Calculated properties

| crystal | system | method | remark | result |
|---|---|---|---|---|
| gaseous Fe(guan)2 | guan: N,N'-diisopropyl-2-dimethylamidoguanidinato | ωB97M-V//PBE0-D3(BJ) | - | spin multiplicity of the lowest-energy spin state 5 |
| gaseous RhOCl⁺ | cation of: chlorooxorhodium | ωB97M-V//ωB97X-D3(BJ) | a ground state's spin is unsure | ground-state 2S + 1 value 2 |
| gaseous Mo(CO)4(SMe2)⁻ | anion of: tetracarbonyl(dimethyl sulfide)molybdenum | ωB97M-V//ωB97X-D3(BJ) | - | ground-state 2S + 1 value 2 |
| gaseous HfCp2Br⁻ | anion of: bromobis(cyclopentadienyl)hafnium | ωB97M-V//ωB97X-D3(BJ) | - | ground-state 2S + 1 value 1 |
| gaseous Ni(OMe) | name: methoxonickel | ωB97M-V//ωB97X-D3(BJ) | - | ground-state 2S + 1 value 2 |
| gaseous MoClBr3⁻ | anion of: tribromochloromolybdenum | ωB97M-V//ωB97X-D3(BJ) | - | ground-state 2S + 1 value 4 |
| gaseous PdOBr⁺ | cation of: bromooxopalladium | ωB97M-V//ωB97X-D3(BJ) | a ground state's spin is unsure; spin-contaminated | ground-state 2S + 1 value 3 |
| gaseous VOBr2⁺ | cation of: dibromooxovanadium | ωB97M-V//ωB97X-D3(BJ) | - | ground-state 2S + 1 value 1 |
| gaseous Co(CO)2⁺ | cation of: dicarbonylcobalt | ωB97M-V//ωB97X-D3(BJ) | - | ground-state 2S + 1 value 3 |
| gaseous Ti(NEtMe)3⁻ | anion of: tris(ethylmethylamido)titanium | ωB97M-V//ωB97X-D3(BJ) | - | ground-state 2S + 1 value 3 |
| gaseous WCl5 | - | ωB97M-V//PBE0-D3(BJ) | spin-orbit coupling is treated only roughly | spin multiplicity of the lowest-energy spin state 2 |
| gaseous FeF(CO)⁺ | cation of: carbonylfluoroiron | ωB97M-V//ωB97X-D3(BJ) | - | ground-state 2S + 1 value 5 |
| gaseous HfCl3 | - | ωB97M-V//ωB97X-D3(BJ) | - | 2S + 1 of the lowest-energy spin state 2 |
| gaseous MoCl5(PH3) | - | ωB97M-V//PBE0-D3(BJ) | - | spin multiplicity of the lowest-energy spin state 2 |
| gaseous RuCl2Br2 | name: dibromodichlororuthenium | ωB97M-V//ωB97X-D3(BJ) | - | ground-state 2S + 1 value 1 |
| gaseous La(OMe)⁻ | anion of: methoxolanthanum | ωB97M-V//ωB97X-D3(BJ) | - | ground-state 2S + 1 value 2 |
| gaseous MnOBr⁺ | rearranged, cation of: bromooxomanganese | ωB97M-V//ωB97X-D3(BJ) | - | ground-state 2S + 1 value 6 |
| gaseous RhCp(CO)(py) | py: pyridine | ωB97M-V//PBE0-D3(BJ) | - | spin multiplicity of the lowest-energy spin state 1 |
| gaseous CrBr4⁻ | anion of: chromium tetrabromide | ωB97M-V//ωB97X-D3(BJ) | - | ground-state 2S + 1 value 4 |
| gaseous CoCp(C2H4)2⁺ | cation of: (cyclopentadienyl)bis(ethylene)cobalt | ωB97M-V//ωB97X-D3(BJ) | - | ground-state 2S + 1 value 2 |
| gaseous Ru(acac)(CO) | name: (acetylacetonato)(carbonyl)ruthenium | ωB97M-V//ωB97X-D3(BJ) | - | ground-state 2S + 1 value 2 |
| gaseous Mo(NMe2)3⁺ | cation of: tris(dimethylamido)molybdenum | ωB97M-V//ωB97X-D3(BJ) | a ground state's spin is unsure | ground-state 2S + 1 value 3 |
| gaseous RhOBr2⁺ | cation of: dibromooxorhodium | ωB97M-V//ωB97X-D3(BJ) | - | ground-state 2S + 1 value 3 |
| gaseous RhCp(CO)(OH2) | - | ωB97M-V//PBE0-D3(BJ) | - | spin multiplicity of the lowest-energy spin state 1 |